Calculated properties

Formula, Case, Theory, Remark, Result
"thermal ALD of TiSi on Si-terminated TiSi(210) (axes b < c < a) from Ti(C6H6)2, then Si2H6", "doses: 10 Pa for 2 s then 100 Pa for 10 s, with 5 s purges", a mean-field microkinetic model on rev-vdW-DF2 (worse than guessing on published processes), "this model missed its lab check; the model has no sink for the precursor's carbon, so any that stays limits growth; no growth of TiSi, with solid SiC favoured; that may be false, as this functional puts deposition too far uphill", net growth per cycle (GPC) of Si at 200 °C 0.00 atoms/nm²; net growth per cycle (GPC) of Ti at 200 °C 0.00 atoms/nm²
"thermal (non-plasma) ALD of TiSi2 on the Si/Ti-terminated C54-TiSi2(131) surface (lattice axes a < b < c), TiF4 first, then SiH3Cl", "doses: 10 Pa for 2 s then 100 Pa for 10 s, with 5 s purges", a mean-field microkinetic model on rev-vdW-DF2 (worse than guessing on published processes), "this model missed its lab check; some by-products' volatility is assumed; whether it grows is reversed if a metal atom can join or leave the film with one halogen; saturation is unsure, as dense layers rebuild the surface; no growth of TiSi2; that may be false, as this functional puts deposition too far uphill; the outcome rests on a by-product's vapour pressure, which is very unsure", net growth per cycle (GPC) of Si at 300 °C 0.00 atoms/nm²; net growth per cycle (GPC) of Ti at 300 °C 0.00 atoms/nm²
thermal ALD of ZrSi2 from the precursor ZrCl4 with Si2Cl6 as second and H2 as third reactant on Si-terminated ZrSi2(021) (axes c < a < b), "doses: 10 Pa for 2 s then 100 Pa for 10 s then 100 Pa for 10 s, with 5 s purges", a mean-field microkinetic model on optB88-vdW//rev-vdW-DF2 (worse than guessing on published processes), "this model missed its lab check; no growth of ZrSi2, with solid ZrCl3 favoured; that may be false, as this functional puts deposition too far uphill", net growth per cycle (GPC) of Si at 100 °C 0.0074 atoms/nm²; net growth per cycle (GPC) of Zr at 100 °C 0.00 atoms/nm²; net growth per cycle (GPC) of Si at 200 °C -0.0052 atoms/nm²; net growth per cycle (GPC) of Zr at 200 °C 0.00 atoms/nm²